r2SCAN + spin-orbit coupling gives n-type carriers in Pt1 Se4 (P2₁/c) (remark: The undoped crystal's own electrons and holes change the coefficient by 10 μV/K or more up to 10²¹ per cm³ at 300 K, up to 10²¹ at 600 K and up to 10²¹ at 900 K, and the second set's often at heavier doping and lower temperature too. Those values hang on the overlap, and on giving electrons and holes the same relaxation time. r2SCAN can close a real gap. HSE06 gives these bands no gap) a largest ratio of power factor to scattering time at room temperature of 2.7 ×10¹⁰ W/(m K² s), a largest ratio of power factor to scattering time at 600 K of 5.6 ×10¹⁰ W/(m K² s) and a largest ratio of power factor to scattering time at 900 K of 6.1 ×10¹⁰ W/(m K² s).